Calculated properties

## Al3V3C4O4 (space group Pm)
PBE results
a: 7.555 Å
lattice constant b: 3.262 Å
length of lattice vector c: 7.828 Å